Compound, Space group, Case, Functional, Spacing of the W-W neighbours stretched most by the load at 20% strain in tension [Å]
W, Im-3m, "ordered substitutional alloy with Ag occupying 1/16 of the W sites, charge-neutral W15Ag cell with Pm-3m symmetry, uniaxial tensile loading along [100], all other stress components relaxed to zero", r²SCAN, 3.856